DFT results

Task: estimate the r2SCAN+rVV10 result for adsorbed PH₃ on the Si₀.₅Ge₀.₅(100)-2×1 surface with singly Cl-terminated dimers (one Cl per dimer atom) (adsorbed as the whole molecule, 0.82 per square nanometre) (remark: one random arrangement of the alloy).
Answer: smallest interatomic distance between non-bonded adsorbate P and surface Cl atoms 3.55 Å and largest P-H bond length change upon adsorption -0.001 Å